Simulation summary

O vacancy with added F near the interface of amorphous Al2O3 on β-Ga2O3(-201), 1.1 Å from interface 1 on the amorphous Al2O3 side
functional: HSE
remark: one site in one model; a lower structure may be missing; not checked against measurements
binding energy (positive if bound) relative to interstitial F 5.2 Å into the amorphous Al2O3 (Fermi level at the VBM of β-Ga2O3): -1.94 eV
binding energy (positive if bound) relative to interstitial F 5.2 Å into the amorphous Al2O3 (Fermi level at mid-gap of β-Ga2O3): 3.77 eV

O vacancy with added F near the interface of Al2O3 on Al0.25Ga0.75N(0001), 0.8 Å from the Ga-face Al0.25Ga0.75N (0001) interface (interface 1) into the amorphous Al2O3
functional: HSE
remark: one site in one model; not checked against measurements
binding energy (positive if bound) relative to interstitial F 5.2 Å into the amorphous Al2O3 (Fermi level at the CBM of Al0.25Ga0.75N): -0.45 eV